With r²SCAN, we obtain for Cr5Sb4 (I4/m) a sizes of spin moments (with spin-orbit coupling, Cr) of 3.26 μB.
With r²SCAN, we obtain for PbPu(BO3)2 (R-3) a sizes of spin moments (with spin-orbit coupling, Pu) of 3.43 μB and a net spin moment (with spin-orbit coupling) of 3.84 μB per formula unit.
With r²SCAN, we obtain for Hf2MnFe3 (P63/mmc) a sizes of spin moments (with spin-orbit coupling, Hf) of 0.64 μB, a sizes of spin moments (with spin-orbit coupling, Mn) of 2.75 μB, a sizes of spin moments (with spin-orbit coupling, Fe) of 2.37 μB and a net spin moment (with spin-orbit coupling) of 7.21 μB per formula unit.
With r2SCAN+rVV10, we obtain for UP2Se6 (P42/m) a sizes of spin moments (with spin-orbit coupling, U) of 1.88 μB and a net spin moment (with spin-orbit coupling) of 1.88 μB per formula unit.
With r²SCAN, we obtain for Li2NpO4 (Pnma) a sizes of spin moments (with spin-orbit coupling, Np) of 0.85 μB.
Calculations on NiGeIrO6 (P-31c) with r2SCAN+U yield a sizes of spin moments (with spin-orbit coupling, Ni) of 1.70 μB, a sizes of spin moments (with spin-orbit coupling, Ir) of 0.89 μB and a sizes of spin moments (with spin-orbit coupling, O) of 0.14 μB.
With r2SCAN+U+rVV10, we obtain for Cs2MoI2Cl4 (I4/mmm) a sizes of spin moments (with spin-orbit coupling, Mo) of 1.44 μB.
Calculations on TlPbCeBr6 (P-31c) with r2SCAN+U yield a sizes of spin moments (with spin-orbit coupling, Ce) of 1.00 μB and a net spin moment (with spin-orbit coupling) of 0.99 μB per formula unit.
Calculations on CoNiIr (C2/m) with r²SCAN yield a sizes of spin moments (with spin-orbit coupling, Co) of 2.05 μB, a sizes of spin moments (with spin-orbit coupling, Ni) of 0.78 μB, a sizes of spin moments (with spin-orbit coupling, Ir) of 0.72 μB and a net spin moment (with spin-orbit coupling) of 3.39 μB per formula unit.
Calculations on Bi2MnSbO8 (Cmmm) with r2SCAN+U yield a sizes of spin moments (with spin-orbit coupling, Mn) of 3.57 μB.
With r²SCAN, we obtain for Ti2Mn3Sb2 (R3m) a sizes of spin moments (with spin-orbit coupling, Ti) of 1.33 μB and a net spin moment (with spin-orbit coupling) of 6.68 μB per formula unit.
Calculations on FePt4Cu3 (P4/mmm) with r²SCAN yield a sizes of spin moments (with spin-orbit coupling, Fe) of 3.47 μB, a sizes of spin moments (with spin-orbit coupling, Pt) of 0.18 μB and a net spin moment (with spin-orbit coupling) of 4.17 μB per formula unit.
Calculations on Na2Pu2TiSe6 (C2/m) with r2SCAN+rVV10 yield a sizes of spin moments (with spin-orbit coupling, Pu) of 4.54 μB, a sizes of spin moments (with spin-orbit coupling, Ti) of 0.30 μB and a net spin moment (with spin-orbit coupling) of 9.70 μB per formula unit.
Calculations on RbCaPu2Cl8 (P2/m) with r2SCAN+rVV10 yield a sizes of spin moments (with spin-orbit coupling, Pu) of 4.94 μB and a net spin moment (with spin-orbit coupling) of 10.72 μB per formula unit.
With r²SCAN, we obtain for TlPdF4 (C2/c) a sizes of spin moments (with spin-orbit coupling, Pd) of 0.54 μB.
Calculations on Ba2CrHfO6 (I4/mmm) with r2SCAN+U yield a sizes of spin moments (with spin-orbit coupling, Cr) of 1.70 μB.